First-principles data

According to r²SCAN+rVV10, (As4S4)(S8)4 (C222) has a formation energy of -0.01 eV/atom.
According to r²SCAN, Ir15 Mo5 Os4 (P-6m2) has a formation energy of -0.28 eV/atom.
Experimentally, AgI (F-43m) has a formation enthalpy of -14.91 kcal/mol (zinc blende (γ)). According to r²SCAN+rVV10, zinc-blende AgI has a formation energy of -0.25 eV/atom.
According to r²SCAN+rVV10, Ba1 K1 Na1 O2 (P-3m1) has a formation energy of -1.88 eV/atom.
According to HSE, Mg2ZnSeS2 (Cmc21) has a formation energy of -1.32 eV/atom.
According to r²SCANh, Cd8 Cu1 Hg2 Mo1 Se4 Te8 (Cm) has a formation energy of -0.45 eV/atom.
At the r²SCAN+rVV10 level, Cu1 K5 Sb2 (R-3m) shows a formation energy of -0.48 eV/atom.
At the r²SCAN level, NaReN2 (R3m) shows a formation energy of -0.49 eV/atom.
At the r²SCAN+U level, Mn5 O8 (P63mc) shows a formation energy of -1.94 eV/atom.
According to r²SCAN+rVV10, In4 S5 Se1 (Pmmn) has a formation energy of -0.69 eV/atom.
At the r²SCAN level, Cu1 In1 O4 Zn2 (P-3m1) shows a formation energy of -1.49 eV/atom.
At the r²SCAN+U level, Cr1 Mn2 O6 Ta1 (R32) shows a formation energy of -2.49 eV/atom.
At the HSE level, O5 Sn1 Zr2 (C2/c) shows a formation energy of -2.98 eV/atom.
According to r²SCAN, La2Ni2Se (R-3m) has a formation energy of -1.06 eV/atom.
At the r²SCAN+rVV10 level, F2 O4 Sn1 Te1 (P-421m) shows a formation energy of -1.71 eV/atom.
At the r²SCAN level, Hf6HgZn2C4Bi (P21/m) shows a formation energy of -0.73 eV/atom.
According to r²SCAN, La1 P1 Rh2 (Cmcm) has a formation energy of -1.16 eV/atom.
According to r²SCAN, CaBi2Se4 (Imma) has a formation energy of -0.92 eV/atom.
According to r²SCAN, Cs3 S12 Sc8 (P2/m) has a formation energy of -2.06 eV/atom.
According to r²SCAN, In1 N2 Ta1 (Pbca) has a formation energy of -0.63 eV/atom.
According to r²SCAN, Cr1 O14 S2 Sb2 (R-3) has a formation energy of -1.29 eV/atom.
According to HSEsol, Mo7 O48 Os1 Rb8 Sb8 (Cm) has a formation energy of -1.78 eV/atom.
At the r²SCAN+U level, Li3 Ni13 O32 Si2 Zn14 (C2/m) shows a formation energy of -1.58 eV/atom.
According to r²SCAN, K2 O7 W2 (P21212) has a formation energy of -2.39 eV/atom.